crystal; symmetry; system; functional; remark; result
the reaction CH3C(CH2)CH2* → tmm* + H* on Ru(0001); -; tmm: trimethylenemethane; harmonic transition-state theory on r2SCAN+rVV10//rev-vdW-DF2; the same calculation in rev-vdW-DF2 missed its lab check on barriers; "log10 of the forward rate constant in s⁻¹ (200 °C) 9.6; log10 of the forward rate constant in s⁻¹ (300 °C) 10.3; log10 of the forward rate constant in s⁻¹ (400 °C) 10.7; log10 of the backward rate constant in s⁻¹ (300 °C, per site at unit coverages) 5.8"
bimolecular gas-phase insertion step SiCl2 + HfCl4 → Hf(SiCl3)Cl3; -; -; collision-limit rate theory on PBE0-D3(BJ)//ωB97X-D3(BJ); "the same calculation in ωB97M-V missed its lab check on rates; no saddle was found, and the real rate may be far lower; may be far slower at low pressure; the bond is only partly broken in the product"; "log10 of an upper bound on the rate constant in cm³ molecule⁻¹ s⁻¹ (100 °C, high-pressure limit) -9.6; log10 of an upper bound on the rate constant in cm³ molecule⁻¹ s⁻¹ (200 °C, high-pressure limit) -9.6; log10 of an upper bound on the rate constant in cm³ molecule⁻¹ s⁻¹ (300 °C, high-pressure limit) -9.9; log10 of an upper bound on the rate constant in cm³ molecule⁻¹ s⁻¹ (400 °C, high-pressure limit) -10.4"
single Cr atom on unsupported 1H-phase MoSe2 monolayer with a Mo vacancy and three of the Se atoms bonded to it also missing, cut from the upper face; -; -; rev-vdW-DF2 on r2SCAN+rVV10 geometries; "not checked against measurements; leaving the opening costs more"; "barrier to pass through the sheet from where it lands (from above) 1.06 eV; barrier to pass through the sheet from where it lands (from below) 1.06 eV"
amorphous InGaZnO4 of low density (5.53 g/cm³); -; "O atom (bonded to 1 In, 1 Ga and 1 Zn; 2.73 Å from the defect) at an O vacancy (charge 0; the missing O was bonded to 1 Ga and 2 Zn; nearest metals Zn at 1.7 Å, Ga at 1.9 Å, Zn at 2.5 Å, Zn at 3.3 Å and Ga at 3.8 Å)"; r²SCAN; "such values missed their lab check; a learned potential made the glass; it may ionize in a larger cell"; "quadrupole coupling C_Q of ¹⁷O 5.49 MHz; field-gradient asymmetry η 0.44"
bare Rh(111); -; "surface Rh atom (bonded to H and 9 Rh, and to Al of the adsorbate; 0.1 Å above the adsorbate-free surface's top heavy atom) beside reacted AlHMe2 (split into C2H6Al (on Rh) and H (on Rh)), coverage 1.01 per nm²"; r2SCAN ΔSCF on r2SCAN+rVV10 geometries; "its lab check passed, but had no case like this; other products may be lower"; "core-level Rh 3d5/2 binding energy (from the Fermi level, calibrated to one measured line) 306.91 eV; core-level Rh 3d5/2 binding-energy shift (relative to the substrate's own line) -0.31 eV; initial-state part of the Rh 3d5/2 shift (relative to the substrate's own line) -0.51 eV; final-state (screening) part of the Rh 3d5/2 shift (relative to the substrate's own line) 0.20 eV"
Ga in place of Zn at the 180° domain wall on (10-10) in wurtzite ZnO; -; the zigzag inversion boundary IDB*, charge +1, one defect per 101 Å² of wall, wall moving held flat; LDA on r2SCAN+rVV10 geometries; not checked against measurements; barrier for the same area of wall without the defect 1.590 eV
the gas-phase dissociation RuF4 → RuF3 + F; -; -; B2GP-PLYP-D3(BJ)//ωB97X-D3(BJ); not checked against measurements; bond dissociation energy at 0 K 3.44 eV
cubic ruthenium aluminide; Pm-3m; Pd dissolved, rich limits from the elemental reference phases or the onset of spontaneous vacancy formation, neglecting secondary compound phases; optB86b-vdW on r2SCAN geometries; the same calculation in r2SCAN missed its lab check; "equilibrium activation energy of diffusion by Ru vacancies, from its most stable site (Ru-rich) 3.84 eV; equilibrium activation energy of diffusion by Ru vacancies, from its most stable site (Al-rich) 2.59 eV"
unsupported 3-cation-layer (110) slab cleaved from ferroelectric o-HfO2 (Pca21); -; polar along c, both faces bare; one-shot HSE06 on r2SCAN+rVV10 orbitals and geometries; "not checked against measurements; it may have no barrier to the lower form; only metastable; the k-mesh can miss a band edge"; electron affinity (from the bulk band edge, mean of both faces) 0.43 eV
interstitial C at the metastable form of the coincidence interface of Si-terminated NiSi2(111) with N-terminated TiN(111); -; one solute atom per 0.88 nm², matched at 7:12 surface cells, rotated by 10.9°, TiN strained by -2.8% and -2.8%; GGA-PBEsol; "not checked against measurements; an idealized interface, with no sites tried inside the TiN; the clean interface may be only metastable"; segregation energy from an interstitial site in bulk NiSi2 (negative if bound) (most stable site) -2.46 eV
PdAl; P213; Pd vacancy; r2SCAN + transition-state theory with r2SCAN vibrations; this method missed its lab check on diffusion in compounds; log10 of the defect's own diffusion coefficient in cm²/s at 300 °C -18.5
H-passivated Ge(100)-(2×1), each dimer atom bonded to one H; -; reaction Ge-H* + AlMe3 → Ge-AlMe2* + CH4 (ligand exchange on a hydrogen-ended surface), 1.28 nm² simulation cell; r2SCAN+rVV10; not checked against measurements; "activation barrier (from the adsorbed state) 0.78 eV; transition-state energy (relative to the separated reactants) 0.20 eV; reverse barrier (from the adsorbed products) 1.37 eV; overall barrier (largest rise from any state to a later one, desorption included) 0.78 eV"
clean Si(001)-(2×1) apart from the reaction site; -; reaction H* + H* → H2(g) (recombinative desorption) at neighbouring atoms of two dimers in one row (Si-H and Si-H), 2.36 nm² simulation cell; RPBE//r2SCAN+rVV10; "not checked against measurements; a bare dimer is flat rather than buckled in some state; the reference surface relaxed to a lower form"; "reaction energy (to the separated products) 1.38 eV; reaction energy (to the adsorbed products, before desorption) 1.91 eV"
the second transition state in the aqueous cleavage of the Si-Si bond of Si(OH)3-SiH2OH (a cluster model of silicon) by HF; -; "3 further explicit waters, etchant at 1 mol/L, associative path; at this point: Si-Si breaks"; B3LYP-D4/C-PCM; -; "Si-Si distance (bond to the leaving group) 3.077 Å; magnitude of the imaginary frequency 138 cm-1"
non-crystalline In–Ga–Zn oxide with [In]:[Ga]:[Zn] = 4:1:1; -; "O atom (bonded to 4 In; 3.64 Å from the defect) at interstitial H (charge -1; as H on metal; nearest metals Zn at 1.7 Å, In at 2.3 Å, In at 2.4 Å, In at 2.5 Å and In at 3.0 Å)"; HSE06 on r2SCAN geometries; "such values missed their lab check; a learned potential made the glass; usually not the lowest form at this charge; includes a lasting rearrangement of the glass"; quadrupole coupling C_Q of ¹⁷O 3.30 MHz
(110) MgF2 surface; -; reaction Mg* + 2 F* + Ga(NMe2)3(g) → Mg vacancy + MgF(NMe2)(g) + GaF(NMe2)2(g) at a top Mg atom (originally bonded to 5 F), in-plane supercell area: 1.58 nm2; rev-vdW-DF2//r2SCAN+rVV10; r2SCAN+rVV10 missed its lab check on which materials etch; overall reaction energy per atom removed 6.13 eV